## CoSi2 (Fm-3m), free-standing 0.71 nm thick (100) film, 5 atomic layers, both faces Si-terminated, with 7.1 O atoms/nm² adsorbed in an ordered layer on the top face, 300 K, current along [011]
r2SCAN meta-GGA results
remark: not checked against measurements
ballistic conductance per unit width for a Fermi level shift of -0.2 eV: 6.25 G₀/nm
ballistic conductance per unit width for a Fermi level shift of -0.1 eV: 6.32 G₀/nm
ballistic conductance per unit width for a Fermi level shift of +0.1 eV: 5.75 G₀/nm
ballistic conductance per unit width for a Fermi level shift of +0.2 eV: 5.59 G₀/nm

## gas-phase dissociative electron attachment e⁻ + GeEt2 → GeEt + C2H5⁻
PBE0-D3(BJ)//ωB97X-D3(BJ) results
remark: not checked against measurements
thermodynamic threshold (T = 0 K): 2.85 eV

## the gas-phase addition WOF4 + H2O → W(OH)2F4
r²SCAN-D4//ωB97X-D3(BJ) results
remark: not checked against measurements
H(products) − H(reactants) at 298 K: -33.9 kJ mol⁻¹

## Si1 Ti1 (#62), O diffusing interstitially, at the highest saddle for diffusion in three dimensions, O next to 1 Si and 2 Ti
r2SCAN meta-GGA results
remark: rough, from a coarse k-mesh
Ω_rel: 11.9 Å³

## aqueous [In(H2NSO3)(H2O)5]²⁺, octahedral, singlet, ligand bound by 1 amide N; ligand, in any protonation state: sulfamate
ωB97M-V/SMD//B3LYP-D4 with no outer waters results
Wiberg bond order from In to the ligand's amide N: 0.37
lowest In–OH2 Wiberg bond index: 0.32
maximum indium–water bond order (Wiberg): 0.33

## Si dangling bond (Si_3≡Si•) with added Cl near the HfO2/Si(001) interface, 0.7 Å into the Si from interface 2, the lower (001) face of Si against HfO2
r2SCAN meta-GGA results
remark: one site in one model; shallow levels aren't counted; a lower structure may be missing; the passivant also bonds to other atoms
thermodynamically stable charge state across the entire band gap of Si: 0.00 e

## (0001)-oriented wurtzite AlN between short-circuited (001)-oriented VN electrodes, 8 cation planes thick, rock-salt VN strained to fit the film, abrupt single-domain model
PBEsol with a finer k-mesh on r²SCAN+rVV10 geometries results
remark: the same calculation in HSE06 missed its lab check; the electrode is strained by up to 7.3%; an electrode reconstructed; sensitive to spin
Schottky barrier for electrons Φ_Bn (P away from the contact): 1.66 eV
φ_Bn at the interface where P points from the film into the electrode: 1.78 eV
p-type Schottky barrier with polarisation pointing away from the interface: 2.57 eV
p-type Schottky barrier with polarisation pointing towards the interface: 2.45 eV

## single adatom of Mo on the Cu(111) substrate capped with one pseudomorphic Ru layer
GGA-PBEsol results
remark: not checked against measurements; a lower route may have been missed; the adatom is partly embedded, or the surface buckles under it; the added element's arrangement is assumed
lowest hopping diffusion barrier: 0.618 eV

## complex of TaBr4 with CH3Br produced in the gas-phase abstraction reaction between TaBr5 and CH3, doublet
r²SCAN-D4//ωB97X-D3(BJ) results
remark: not checked against measurements; strong spin-orbit coupling is left out
enthalpy at 298 K with respect to the infinitely separated reactants: -23.2 kJ mol⁻¹

## *CH3CH(CH3)CHC(CH3)CH3 → *CH3C(CH3)CHC(CH3)CH3 + *H over Ru(10-15)
optB88-vdW//rev-vdW-DF2 results
remark: not checked against measurements
ΔE of reaction with adsorbates at infinite separation: -0.60 eV

## Σ11(113)[1-10] symmetric tilt GB in fcc Ir
r2SCAN meta-GGA results
shortest iridium-iridium distance: 2.58 Å

## AlCpI2 adsorbed on Al/Co-terminated CoAl(110)
detailed balance with unit sticking on optB88-vdW//rev-vdW-DF2 results
remark: the same calculation in rev-vdW-DF2 missed its lab check on binding energies; a bond is so stretched that an adsorbate may be little more than its pieces; close to its periodic image, so may depend on the cell's size
log10 k_des(200 °C) in s⁻¹: -22.0
log10 k_des(300 °C) in s⁻¹: -14.7
log10 k_des(400 °C) in s⁻¹: -9.7

## a-In–Ga–Zn–O with cation ratio In:Ga:Zn = 1:1:4, O atom (bonded to 2 In, 1 Ga and 1 Zn; 2.97 Å from the defect) at an O vacancy (charge +2; the missing O was bonded to 1 In and 3 Zn; nearest metals Zn at 2.0 Å, Zn at 2.3 Å, In at 2.4 Å, Zn at 2.6 Å and Zn at 3.3 Å)
r2SCAN meta-GGA results
remark: such values missed their lab check; a learned potential made the glass
¹⁷O C_Q: 2.46 MHz
asymmetry η_Q of the quadrupole coupling tensor: 0.82

## a-In–Ga–Zn–O with cation ratio In:Ga:Zn = 3:1:2, In atom (bonded to 6 O at 2.09 to 2.32 Å), defect-free, quenched sample 5
r2SCAN meta-GGA results
remark: such values missed their lab check, which had only other elements; a learned potential made the glass
¹¹⁵In NMR quadrupolar coupling parameter C_Q: -268 MHz
asymmetry η_Q of the quadrupole coupling tensor: 0.50

## an isolated pair of neutral Br and Tc atoms, lowest electronic state found, relative to the separate atoms
scalar-relativistic PBE0 results
remark: not checked against measurements
interaction energy ΔE_int at 2.2 Å: -3.085 eV

## anatase-phase TiO2 in which 1 Al and 1 P replace Ti atoms in a cell of 16 formula units, lowest arrangement found, stress-free
GGA-PBEsol results
remark: the same calculation in r2SCAN+rVV10 missed its lab check; the rutile cell can't hold a distortion that may lower it; these methods wrongly put other TiO2 phases below rutile
total energy referenced to the rutile polymorph: -42.4 meV per formula unit

## gas-phase protolysis RhCp(CO)2 + HCOOH → Rh(HCOO)(CO)2 + CpH
transition-state theory with Eckart tunneling on ωB97M-V//ωB97X-D3(BJ) results
remark: this method missed its lab check on rates; part of the path wasn't followed, so the barrier may be higher
log10 of the per-collision reaction probability at 100 °C in the high-pressure limit: -18.9
log10 of the per-collision reaction probability at 200 °C in the high-pressure limit: -16.3
log10 of the per-collision reaction probability at 300 °C in the high-pressure limit: -14.5
log10 of the per-collision reaction probability at 400 °C in the high-pressure limit: -13.2

## sinoite (Si2N2O), Al_{Si}-v_{N} associate, charge -1, spin 1/2, about C1 symmetry, nucleus: N with 3 Si at 1.70 to 1.74 Å, 1.74 Å from the atom with the most spin
HSE06 hybrid DFT results
p contribution to the site's PAW-sphere spin magnetisation: 0.025 electrons

## α-cristobalite SiO2(101) with 4.9 single silanols per nm², N atom (in a molecule with no bond to the surface; bonded to 2 H and C; accepting an H bond from O, donating an H bond to O) of intact adsorbed BuNH2, coverage 0.61 per nm²
HSE06 ΔSCF on r²SCAN+rVV10 geometries results
remark: not checked against measurements
core-level N 1s binding-energy shift (relative to N bonded to 2 H and C in gaseous BuNH2): 0.57 eV

## a-In–Ga–Zn–O with cation ratio In:Ga:Zn = 2:1:1, Zn atom (bonded to 4 O; 3.80 Å from the defect) at an O vacancy (charge +2; the missing O was bonded to 3 In; nearest metals In at 2.2 Å, In at 2.5 Å, Ga at 2.7 Å, Zn at 2.7 Å and Zn at 2.8 Å)
r2SCAN meta-GGA results
remark: such values missed their lab check; a learned potential made the glass; includes a lasting rearrangement of the glass
C_Q (e²qQ/h) of ⁶⁷Zn: 18.8 MHz
asymmetry η_Q of the quadrupole coupling tensor: 0.81

## Re(0001) with a terrace F coverage of 1.0 nm⁻², etch step *ReF5 + *F → ReF6(g) (the Re is an adatom, and takes F from the terrace), 1.05 nm² cell
RPBE//r²SCAN+rVV10 results
remark: not checked against measurements; a higher saddle may lie on the way; the open-shell product is less sure
overall barrier height with desorption, max(E_j − E_i) for state j after state i: 1.46 eV

## a-In–Ga–Zn–O with cation ratio In:Ga:Zn = 2:2:1, O atom (bonded to 1 Ga and 2 Zn at 1.84 to 1.92 Å), defect-free, quenched sample 8
HSE06 on r²SCAN geometries results
remark: such values missed their lab check; a learned potential made the glass
¹⁷O C_Q: 4.82 MHz

## P-doped silica glass (PSG, atomic P/Si = 1/8, Si32P4O74 supercell), reaction P=O + HF → P(F)-OH of one molecule with one P=O bond, at one 1.45 Å bond picked for a low product, with the attacked P bonded to 4 O, and the double bond's O to 1 P, with the molecule beside it, before it reacts
r²SCAN+rVV10 results
remark: the glass is a bond-switching model
Bader charge on the attacked P atom: 3.79 e
net Bader charge on the double-bond oxygen: -1.47 e
q_Bader(F of the molecule): -0.80 e
net Bader charge on the transferring H: 0.74 e

## gaseous NbH2, name: niobium dihydride
CCSD(T)//ωB97X-D3(BJ) results
remark: not checked against measurements; not a one-electron transition, so may not be a spectrum's first strong band
vertical ionization potential: 7.58 eV

## amorphous HfO2 with 6.7 F per nm², reaction Hf* + F* + Si(CH3)3(OCH3)(g) → Hf(OCH3)* + SiF(CH3)3(g) at a top Hf atom (originally bonded to 5 F and 1 O), 1.19 nm² cell
ωB97M-V//r²SCAN+rVV10 results
remark: not checked against measurements; one patch of a glass that a learned potential made; the surface is metastable, as it has a lower form
reaction energy of ligand uptake: -0.51 eV

## hydrogen interstitial (H_i) in amorphous Ga-Zn oxide with Ga:Zn = 5:1, 174-atom sample no. 4, Fermi level at the conduction band minimum, against ½H2
HISS results
remark: a learned potential made the glass; not checked against measurements
ΔE_f of the most stable configuration among the sites, q = +1: -0.07 eV
defect formation energy at the lowest-energy site (q = -1, only the hydride counted for q = -1): -0.02 eV

## initially bare bixbyite In2O3(111), after adsorbing 5.1 HBr per nm², 1.78 nm² cell
r²SCAN+rVV10 results
remark: a rebuilt layer, which a real surface needn't reach
average Bader charge on added Br atoms coordinated to 2 In: -0.57 e
mean Br-In bond length for added Br bonded to 2 In: 2.793 Å

## Hf1 O4 Zr1 (#7), La_{Hf}, polar orthorhombic phase, Hf and Zr in alternate (001) planes, charge +2, spin 3/2, about C1 symmetry, nucleus: O with 2 Hf at 2.14 to 2.19 Å, 1 O at 2.29 Å and 1 Zr at 2.31 Å, with the most spin
r²SCAN on HSE06 geometries results
remark: a lower, rearranged state exists; the defect's images may have set the spin's place; in a test radical the isotropic part was over 25% off the all-electron value
isotropic ¹⁷O HFCC: -28.7 MHz
electron–nuclear dipolar coupling constant T for ¹⁷O (A∥ = A_iso + 2T): -28.8 MHz

## a-In–Ga–Zn–O with cation ratio In:Ga:Zn = 4:2:3, In atom (bonded to 6 O; 3.75 Å from the defect) at an O vacancy (charge +2; the missing O was bonded to 1 In, 2 Ga and 1 Zn; nearest metals In at 2.2 Å, Ga at 2.2 Å, Ga at 2.4 Å, Zn at 3.1 Å and Ga at 3.2 Å)
LAK on r²SCAN geometries results
remark: such values missed their lab check, which had only other elements; a learned potential made the glass; the structure isn't a minimum in HSE06
¹¹⁵In NMR quadrupolar coupling parameter C_Q: 157 MHz

## a bilayer of α-In2Se3 (fourfold side down) in AbBcA CaAbC stacking, sites lettered from the bottom, anions in capitals
HSE06 on r²SCAN+rVV10 geometries results
remark: not checked against measurements; a layer's own planes slip at some shifts, so it may keep its form only by symmetry
E_v relative to the top-surface vacuum level (maximum at k = 0.30 × ΓM from Γ): -6.957 eV
wavefunction weight on layer 1 from the bottom at the valence band edge E_v: 0.00 %
wavefunction weight on layer 2 from the bottom at the valence band edge E_v: 100 %
E_C(Γ) − E_vac,top: -6.762 eV
layer-projected weight of the conduction band minimum (CBM) on layer 1 from the bottom: 94 %
layer-projected weight of the conduction band minimum (CBM) on layer 2 from the bottom: 6 %

## InGaZnO4 (amorphous, low density, 4.75 g/cm³), O atom (bonded to 2 In and 1 Zn; 3.97 Å from the defect) at an O vacancy (charge 0; the missing O was bonded to 1 In, 1 Ga and 2 Zn; nearest metals Zn at 2.1 Å, Ga at 2.2 Å, In at 2.3 Å, Zn at 2.4 Å and Zn at 3.0 Å)
r2SCAN meta-GGA results
remark: such values missed their lab check; a learned potential made the glass
¹⁷O C_Q: -5.41 MHz
asymmetry η_Q of the quadrupole coupling tensor: 0.83

## anatase (TiO2), Ru_{i}
r²SCAN with HSE06 band edges results
remark: a lower state may be missing; less sure for a partly filled d or f shell; an unsure finite-size correction; the host's gap is unsure; the guest may have taken a host atom's site
transition level ε(6+/5+) measured from the VBM: 0.86 eV
transition level ε(6+/5+) measured down from the CBM: 2.77 eV
transition level ε(5+/4+) measured from the VBM: 1.68 eV
transition level ε(5+/4+) measured down from the CBM: 1.96 eV
transition level ε(4+/3+) measured from the VBM: 1.97 eV
transition level ε(4+/3+) measured down from the CBM: 1.66 eV